DFT results

| compound | space group | system | theory | remark | result |
|---|---|---|---|---|---|
| TiN | Fm-3m, cubic | free-standing 0.75 nm diameter [110] nanowire, 14-atom Ti7N7 repeat unit, axial transport at 300 K | r2SCAN | not checked against measurements; magnetic here, unlike the bulk, perhaps spuriously | ballistic conductance 1.74 G₀; ballistic conductance per cross-sectional area 0.303 ×10¹⁵ S/m²; ratio to the bulk's ballistic conductance per area 0.241; ratio to the bulk's conductivity (at the same constant relaxation time) 0.177; share of the ballistic conductance in the majority spin channel 43 % |
| one adsorbed O atom on an Al(111) substrate | - | - | transition-state theory on PBEsol with r2SCAN+rVV10's prefactor | the same calculation in r2SCAN+rVV10 missed its lab check on barriers | rate per path of hopping in the easiest direction (25 °C) 0.32 s⁻¹; rate per path of hopping in the easiest direction (100 °C) 160 s⁻¹; rate per path of hopping in the easiest direction (250 °C) 200000 s⁻¹; rate per path of hopping in the easiest direction (400 °C) 1e+07 s⁻¹ |
| process IrCl3(OH)(g) + e⁻ → IrCl2(OH)(g) + Cl⁺(g) + 2e⁻ | - | - | PBE0-D3(BJ)//ωB97X-D3(BJ) | not checked against measurements; a ground state's spin is unsure | thermochemical threshold energy at 0 K 15.49 eV |
| Hf0.75Zr0.25O2:Sr (Pca2₁, 3.12% cation-site substitution, 1.56% of O sites vacant for charge balance) | - | fully relaxed, single Hf23Zr8SrO63 SQS | LDA | not checked against measurements | calculated band gap (counting any defect levels) 3.52 eV |
| CH2CCCH2CHC adsorbed on the Ir(211) surface | - | - | r2SCAN+rVV10//rev-vdW-DF2 | the same calculation in rev-vdW-DF2 missed its lab check | formation energy (against CH4(g) and H2(g)) 5.25 eV |
| O-vacancy defect near the interface of an amorphous HfO2 film on amorphous InGaZn4O7 | - | layer: amorphous InGaZn4O7, distance from interface 2: 4.0 Å, bonded atoms: 1 Ga + 2 Zn | r2SCAN | one site in one model; one charge is only metastable; the glass itself may hold the carrier; the same calculation in HSE06 missed its lab check | transition level above valence band of amorphous InGaZn4O7 (+1/0) 1.35 eV |
| monoclinic HfO2 | P21/c | interstitial F next to interstitial H, net spin 1 μB at charge -1 and 0 μB at charge -2, in a metastable form at charge -2 | HISS | one charge is never the lowest (negative U); a lower electronic state was found; the pair isn't bound at some charges; one charge would lose its carrier to a band; such values missed their lab check | vertical photoionization energy (electron release from charge -2) 0.84 eV |
| ZrHfO4 | Pc, monoclinic | La_{Zr}, polar orthorhombic phase, Hf and Zr in alternate (001) planes, charge +1, spin 1, about C1 symmetry, nucleus: O with 2 Zr at 2.15 to 2.22 Å, 1 Hf at 2.23 Å and 1 O at 2.31 Å, with the most spin | DD-PBE0 on HSE06 geometries | a lower, rearranged state exists; the defect's images may have set the spin's place | isotropic ¹⁷O hyperfine coupling a -25.4 MHz; axial ¹⁷O hyperfine coupling b (A∥ = a + 2b) -45.9 MHz; quadrupole coupling eQVzz/h of ¹⁷O -9.08 MHz; net spin on the atom (in its Voronoi cell) 0.581 electrons |
| SiCl2N(C(CH3)(NCH3))(CH3) adsorbed on Ni/Si-terminated NiSi(010) (axes b < a < c) | - | - | rev-vdW-DF2 | - | N-Si bond length within the adsorbate 1.81 Å; longest Si-Cl bond length within the adsorbate 2.13 Å |
| monoclinic ZrO2(-111), hydroxylated (4.5 bridging OH per nm²) | - | HfCl4 adsorbed on a full inhibitor layer of butylphosphonic acid (bound by BuPO3H2 + OH* → PC4H10O3* + H2O; 4.5 per nm²), 1.33 nm² of surface per supercell | transition-state theory on HSE06-D3(BJ)//r2SCAN+rVV10 | not checked against measurements; the reference layer relaxed to a lower form; with estimated vibrations | Arrhenius activation energy of molecular desorption (250 °C) 1.41 eV; log10 of the rate constant of molecular desorption in s⁻¹ (150 °C) 0.4; log10 of the rate constant of molecular desorption in s⁻¹ (250 °C) 3.7; log10 of the rate constant of molecular desorption in s⁻¹ (350 °C) 5.8 |
| Mo(110) with a (2×1) array of threefold-coordinated O adatoms at a coverage of 0.5 ML | - | RuO4 adsorbed, 1.12 nm² of surface per supercell | r2SCAN+rVV10 | not checked against measurements; includes a rearrangement of the surface; the adsorbed molecule has a nearly broken bond | molecular adsorption energy (negative if bound) -7.18 eV |
| CNH2* → NH2* + C* on Al-terminated γ-TiAl(110) | - | - | r2SCAN+rVV10//rev-vdW-DF2 | the same calculation in rev-vdW-DF2 missed its lab check; the slab's lower magnetic state isn't used | activation barrier from the adsorbed reactant 0.73 eV |
| one adsorbed Rh atom on an W(110) substrate | - | - | RPBE | the same calculation in r2SCAN+rVV10 missed its lab check on barriers | hopping diffusion barrier in the easiest direction 0.691 eV |
| Ruddlesden-Popper phase Sr5Ti4O13 | - | (001) film clamped to the lattice of SrRuO3, space group C2/c, the ideal Ruddlesden-Popper cell's axes a ≤ b, single domain at 0 K and fixed strain | LDA | the same calculation in r2SCAN+rVV10 missed its lab check; functionals disagree on whether it's polar | mean static permittivity 363; static permittivity normal to the film 42.5; static permittivity along a 520; static permittivity along b 520; static permittivity along c 42.5 |
| Ga-doped wurtzite Al0.75Sc0.25N with Ga on 8.33% of cation sites | - | film orientation (0001), biaxial strain -3%, one Al32Sc12Ga4N48 SQS, switching path: uniform, via layered hexagonal | HSE06 on r2SCAN+rVV10 geometries | - | calculated band gap (at the transition state) 3.18 eV |
| GaAs (F-43m) with Mg on 1.56% of the Ga sites (3.4×10²⁰ cm⁻³) | - | periodic array of neutral dopants, at the undoped r2SCAN lattice, no spin-orbit coupling | LAK on r2SCAN geometries | not checked against measurements | shift of the valence band edge on doping (aligned at the host's cores) 0.037 eV; spectral weight kept by the valence band edge 97 %; share of the valence band edge on Mg 0.3 %; shift of the conduction band edge on doping (aligned at the host's cores) 0.033 eV; spectral weight kept by the conduction band edge 96 %; share of the conduction band edge on Mg 0.0 % |
| amorphous indium-gallium oxide (1:5 In:Ga) | - | O atom (neighbours Ga at 1.86 Å (which has 5 O), Ga at 1.91 Å (3 O), Ga at 1.95 Å (5 O); 2.29 Å from the defect) at an O vacancy holding one H (charge -1; as H on metal; the missing O was bonded to 3 Ga; nearest metals Ga at 1.9 Å, Ga at 2.0 Å, Ga at 2.6 Å, Ga at 3.2 Å and Ga at 3.4 Å) | r2SCAN | not checked against measurements; a learned potential made the glass; metals trap two of the electrons, and in HSE06 such forms are almost never as stable as charge +1; without the cell's charged background, about 0.2 eV higher per unit of positive charge; with the core hole its sign may differ | initial-state O 1s binding-energy shift (relative to its element's mean in the defect-free film) -0.63 eV; initial-state O 1s binding-energy shift (relative to the same atom without the defect) -0.71 eV |
| process PtI2(g) + e⁻ → PtI(g) + I⁺(g) + 2e⁻ | - | - | ωB97M-V//ωB97X-D3(BJ) | not checked against measurements; unsure, as CCSD(T) disagrees; includes a large, rough spin-orbit shift | thermochemical threshold energy at 0 K 12.47 eV |
| amorphous InGaZnO4 with a low mass density of 5.53 g cm⁻³ | - | Zn atom (bonded to 4 O at 1.93 to 2.10 Å), melt-quench model no. 3, without defects | r2SCAN with semicore states | such values missed their lab check; a learned potential made the glass | quadrupole coupling C_Q of ⁶⁷Zn 22.0 MHz |
| antiparallel Bi2Se3/InSe heterobilayer with AbbA AcBaC stacking (Bi2Se3 on top) | - | stacking listed bottom to top, anions in uppercase, layers strained to a common in-plane lattice constant | optB86b-vdW | not checked against measurements | electrostatic potential step (vacuum above minus below) -38.6 mV |
| Si dangling bond back-bonded to two Si and one O near the HfO2/Si(001) interface | - | 0.6 Å into the Si from interface 2, the lower (001) face of Si against HfO2, total charge 0, reaction: Si-H + H′2 → Si-H′ + HH′ | RPBE | one path at one site in one model; the reactants have a lower arrangement; the products have a lower arrangement; the same calculation in HSE06 missed its lab check | reaction energy (final less initial state) 0.45 eV |
| Ag | Fm-3m, cubic | free-standing 1.9 nm thick (111) film, at 300 K, for charge transport in the [1-21] direction in a slab of 8 atomic planes | PBEsol + non-self-consistent spin-orbit coupling on rescaled r2SCAN geometries | not checked against measurements | ballistic conductance per width (Fermi level shifted by -0.2 eV) 20.1 G₀/nm; ballistic conductance per width (Fermi level shifted by -0.1 eV) 20.5 G₀/nm; ballistic conductance per width (Fermi level shifted by +0.1 eV) 21.1 G₀/nm; ballistic conductance per width (Fermi level shifted by +0.2 eV) 21.2 G₀/nm |
| La-doped wurtzite Al0.75Sc0.25N with La on 4.17% of cation sites | - | fully relaxed, single Al34Sc12La2N48 SQS | LDA | the same calculation in r2SCAN+rVV10 missed its lab check | optical permittivity perpendicular to c 5.45; optical permittivity along c 5.63 |
| β-Si3N4(0001) with 6.0 NH2 and 6.0 NH per nm² | - | Hf atom (in C6H18HfN3; bonded to 3 N, and to 2 N of the surface) of the adsorbed product of the step N-H* + HfCp(NMe2)3 → N-Hf(NMe2)3* + CpH, coverage 0.67 per nm² | r2SCAN ΔSCF on r2SCAN+rVV10 geometries | its lab check passed, but had no case like this; its calibration, in a metal, may not carry over; the product may have lower forms; less sure for a transition metal in a compound | core-level Hf 4f7/2 binding energy (from the vacuum level of the adsorbate-free surface, calibrated to one measured line) 19.17 eV |